First-principles data

GFN1-xTB (tight binding) run on rhombohedral C2GeSi (R3m), -1% biaxial strain in the (0001) plane finished: electronic DOS in a window of about ±0.2 eV centered on the Fermi energy = 0.282 states/eV per atom
MS-B86bl run on monoclinic CoTaScSi2 (C2/m) finished: electronic DOS in a window of about ±0.2 eV centered on the Fermi energy = 0.620 states/eV per atom
MVS run on orthorhombic FeIr2Nb (Cmcm) finished: electronic DOS in a window of about ±0.2 eV centered on the Fermi energy = 0.894 states/eV per atom, spin polarization near the Fermi level = -33.54 %, largest atomic spin magnetic moment = 2.709 μB
DFT-r2SCAN run on W3Mo4 (Fmm2), +1.6% uniaxial strain along [001] finished: electronic DOS in a window of about ±0.2 eV centered on the Fermi energy = 0.524 states/eV per atom, strain energy per atom = 4.111 meV atom⁻¹, uniaxial stress (+ tensile, − compressive) = 5.307 GPa
SOGGA11 run on HgZnSSe (P2/m) finished: electronic DOS in a window of about ±0.2 eV centered on the Fermi energy = 0.267 states/eV per atom
DFT (LDA) run on TaMoRuNi5 (Pmm2) finished: electronic DOS in a window of about ±0.2 eV centered on the Fermi energy = 1.170 states/eV per atom
SCAN run on Zr3TiS (Pm-3m) finished: electronic DOS in a window of about ±0.2 eV centered on the Fermi energy = 0.838 states/eV per atom
DFT-PBEsol run on CrIr3Ru2 (Amm2) finished: electronic DOS in a window of about ±0.2 eV centered on the Fermi energy = 0.754 states/eV per atom
DFT-PBEsol run on tetragonal AlPtW6 (P4/mmm), on the lattice of W6PtNi finished: electronic DOS in a window of about ±0.2 eV centered on the Fermi energy = 0.540 states/eV per atom
DFT-r2SCAN run on tetragonal In2ZnY (P4/nmm) finished: electronic DOS in a window of about ±0.2 eV centered on the Fermi energy = 0.388 states/eV per atom
BLYP run on rhombohedral Ga2B3NAs4 (R3m) finished: electronic DOS in a window of about ±0.2 eV centered on the Fermi energy = 0.067 states/eV per atom
TM run on trigonal Zn3Pd2 (P-3m1), +3% biaxial strain in the (0001) plane finished: electronic DOS in a window of about ±0.2 eV centered on the Fermi energy = 0.373 states/eV per atom, strain energy per atom = 15.40 meV atom⁻¹, direction-averaged in-plane stress σip (positive for tension) = 5.692 GPa
DFT-PBEsol run on orthorhombic Ni2PdPtCo4 (Cmmm), at 10 GPa finished: electronic DOS in a window of about ±0.2 eV centered on the Fermi energy = 1.066 states/eV per atom, spin polarization near the Fermi level = -71.04 %, modulus of rigidity (Hill average) = 129.6 GPa, modulus of elasticity (Hill average) = 336.9 GPa, largest atomic spin magnetic moment = 1.746 μB, VRH Poisson's ratio = 0.300
DFT-PBEsol run on tetragonal TiZr4LiGe4 (P4/m) finished: electronic DOS in a window of about ±0.2 eV centered on the Fermi energy = 0.505 states/eV per atom, modulus of rigidity (Hill average) = 84.50 GPa, modulus of elasticity (Hill average) = 206.1 GPa, C11 = 214.1 GPa, C12 = 56.56 GPa, C13 = 88.12 GPa
TPSS run on orthorhombic B5N4Sb (Imm2), on the lattice of B5N4As finished: electronic DOS in a window of about ±0.2 eV centered on the Fermi energy = 0.105 states/eV per atom
DFT-PBEsol run on tetragonal Ir4Cr3 (I4/mmm) finished: electronic DOS in a window of about ±0.2 eV centered on the Fermi energy = 0.941 states/eV per atom